First-principles data

| Compound | Space group | Case | Theory | Ionization energy [eV] |
|---|---|---|---|---|
| C10H4O4Pb | P-1, #2 | (101) surface, terminated by PbO over PbH8C19O5, from the bulk band edges | r²SCAN+rVV10 | 6.34 |
| CaTiTeO6 | P312, #149 | (11-22) surface, terminated by O over 2 O, from the bulk band edges | HSE06 | 8.65 |
| Ba3CaRu2O9 | P-3m1 | (01-12) surface, ending in half a plane of O over BaRu, from the bulk band edges | r²SCAN | 4.51 |
| C6H5Br3Se | C2/c, #15 | (110) surface, terminated by H over H2Br2, from the bulk band edges | r²SCAN+rVV10 | 6.62 |
| Ba2SrSnSe4 | P2/m, #10 | (10-1) surface, terminated by Se over BaSr, from the bulk band edges | r²SCAN+rVV10 | 3.81 |
| AgBi3S5 | C2/m, #12 | (11-1) surface, terminated by S over BiS, from the bulk band edges | HSE06 | 5.22 |
| La2Zr2O7 (lanthanum zirconate) | Fd-3m, #227 | (211) surface, terminated by a half layer of LaZr over 2 O, from the bulk band edges | r²SCAN | 5.67 |
| Sr4SnSe5 | I4 | (100) surface, ending in SnSe over SrSe, from the bulk band edges | r²SCAN+rVV10 | 4.76 |